DFT results

Ti6PdBi (Pm-3) by r²SCAN => electronic density of states near the Fermi level (within about 0.4 eV) 1.021 states/eV per atom
TaPt2S2Se4 (#8), neutral sulfur vacancy (V_S) (next to 2 Pt and 1 Ta), 27 atoms per supercell by r2SCAN+D3(BJ) => electronic density of states near the Fermi level (within about 0.4 eV) 0.349 states/eV per atom